{"formula": "reaction Cu(hfac)(vtms)(g) + 2 Al(C2H5)3(g) → CuAl2(s) + vtms(g) + 3/5 CHCCHCCF2(g) + 6 C2H4(g) + 2 CO(g) + 1/2 H2(g) + 24/5 HF(g)", "case": "hfac: hexafluoroacetylacetonate, vtms: vinyltrimethylsilane, SiC5H12", "xc": "CCSD(T) with measured sublimation enthalpies and rev-vdW-DF2's formation energy of the solid", "reaction enthalpy at 298 K [eV]": 5.57}
{"formula": "reaction Rh(hfac)(CO)2(g) + 17/2 H2(g) → Rh(s) + 4 CO(g) + 3 CH4(g) + 6 HF(g)", "case": "hfac: hexafluoroacetylacetonate", "xc": "ωB97M(2) with measured sublimation enthalpies", "remark": "the same calculation in ωB97M-V missed its lab check", "reaction enthalpy at 298 K [eV]": -4.33}
{"formula": "the reaction PtF6(g) + 3 CH3CH2OH(g) → Pt(s) + 3 CH3CHO(g) + 6 HF(g)", "xc": "CCSD(T) with measured sublimation enthalpies", "reaction enthalpy at 298 K [eV]": -9.31}
{"formula": "reaction NiCp(NO)(g) + 5/2 N2H4(g) → Ni(s) + 5 HCN(g) + 5 H2(g) + NO(g)", "xc": "CCSD(T) with measured sublimation enthalpies", "reaction enthalpy at 298 K [eV]": 3.70}
{"formula": "net reaction W(CO)6(gas) + 4 CH3CH2OH(gas) → W(solid) + 6 CH3CHO(gas) + 2 CO2(gas)", "xc": "ωB97M-V with measured sublimation enthalpies", "remark": "this method missed its lab check", "reaction enthalpy at 298 K [eV]": 0.33}
{"formula": "the reaction 1/2 [ScBr3]2(g) + 5/2 SiH3CH3(g) → ScSi(s) + 3/2 SiBr2(g) + 5/2 H2(g) + 5/2 CH4(g)", "xc": "CCSD(T) with measured sublimation enthalpies and rev-vdW-DF2's formation energy of the solid", "reaction enthalpy at 298 K [eV]": 2.94}
{"formula": "the reaction Ru(EtCp)2(g) + 31/3 O3(g) → Ru(s) + 14 CO2(g) + 6 H2(g) + 3 H2O(g)", "xc": "ωB97M-V with measured sublimation enthalpies", "remark": "this method missed its lab check", "reaction enthalpy at 298 K [eV]": -83.83}
{"formula": "reaction 5 TiCl4(g) + 16 Si2Cl6(g) → Ti5Si3(s) + 29 SiCl4(g)", "xc": "ωB97M-V with measured sublimation enthalpies and rev-vdW-DF2's formation energy of the solid", "remark": "this method missed its lab check", "reaction enthalpy at 298 K [eV]": -6.53}
{"formula": "reaction 7/3 Ti(C6H6)2(g) + 7 SiH2Cl2(g) → TiSi2(s) + 4/3 TiCl3(g) + 7/3 C6H6(g) + 5 SiCl2(g) + 7 C2H2(g) + 7 H2(g)", "xc": "ωB97M(2) with measured sublimation enthalpies and rev-vdW-DF2's formation energy of the solid", "remark": "the same calculation in ωB97M-V missed its lab check", "reaction enthalpy at 298 K [eV]": 20.50}
{"formula": "the reaction Sc(Me-amd)Cp2(g) + 3 Al(C2H5)3(g) → Al3Sc(s) + 12/5 CpH(g) + 9 C2H4(g) + 2 HCN(g) + 29/5 H2(g)", "case": "Me-amd: N,N'-dimethylacetamidinate", "xc": "CCSD(T) with measured sublimation enthalpies and rev-vdW-DF2's formation energy of the solid", "reaction enthalpy at 298 K [eV]": 12.63}
{"formula": "net deposition reaction 2 AlH(CH3)2(gas) + RuO4(gas) = RuAl2(solid) + 4 CO(gas) + 7 H2(gas)", "xc": "CCSD(T) with measured sublimation enthalpies and rev-vdW-DF2's formation energy of the solid", "reaction enthalpy at 298 K [eV]": -4.69}
{"formula": "MoO2Cl2 + 5/2 SiH4 → MoSi2 + 1/2 SiCl4 + 3 H2 + 2 H2O, with MoSi2 solid and all other species gaseous", "xc": "ωB97M-V with measured sublimation enthalpies and rev-vdW-DF2's formation energy of the solid", "remark": "this method missed its lab check", "reaction enthalpy at 298 K [eV]": -4.54}
{"formula": "reaction MoCp(CO)2(NO)(g) + 8/3 O3(g) → Mo(s) + 4 CO2(g) + 3 CO(g) + 5/2 H2(g) + 1/2 N2(g)", "xc": "ωB97M-V with measured sublimation enthalpies", "remark": "this method missed its lab check", "reaction enthalpy at 298 K [eV]": -22.81}
{"formula": "reaction Cu(hfac)2(g) + HCOOH(g) → Cu(s) + 2 Hhfac(g) + CO2(g)", "case": "Hhfac: hexafluoroacetylacetone (enol), hfac: hexafluoroacetylacetonate", "xc": "ωB97M(2) with measured sublimation enthalpies", "remark": "the same calculation in ωB97M-V missed its lab check", "reaction enthalpy at 298 K [eV]": -0.90}
{"formula": "overall CoSi2(s) deposition reaction from CoH(PF3)4(g), Si2Cl6(g) and 5/2 H2(g), releasing 4 PF3(g) and 6 HCl(g)", "xc": "ωB97M(2) with measured sublimation enthalpies and rev-vdW-DF2's formation energy of the solid", "remark": "the same calculation in ωB97M-V missed its lab check", "reaction enthalpy at 298 K [eV]": 6.85}
{"formula": "reaction 2 Ni(iPr-dad)2(g) + 3 AlI3(g) → Ni2Al3(s) + 8 CH3CCH(g) + 8 HCN(g) + 15/2 H2(g) + 9 HI(g)", "case": "iPr-dad: 1,4-diisopropyl-1,4-diazabutadiene", "xc": "ωB97M(2) with measured sublimation enthalpies and rev-vdW-DF2's formation energy of the solid", "remark": "the same calculation in ωB97M-V missed its lab check", "reaction enthalpy at 298 K [eV]": 32.68}
{"formula": "the reaction Co(Me-amd)2(g) + 8 N2O(g) → Co(s) + 4 CO2(g) + 4 HCN(g) + 7 H2(g) + 8 N2(g)", "case": "Me-amd: N,N'-dimethylacetamidinate", "xc": "ωB97M-V with measured sublimation enthalpies", "remark": "this method missed its lab check", "reaction enthalpy at 298 K [eV]": -18.92}
{"formula": "reaction IrCp(CO)2(g) + 5/2 NH3(g) → Ir(s) + 5/2 C2H4(g) + 2 CO(g) + 5/4 H2(g) + 5/4 N2(g)", "xc": "ωB97M(2) with measured sublimation enthalpies", "remark": "the same calculation in ωB97M-V missed its lab check", "reaction enthalpy at 298 K [eV]": 2.81}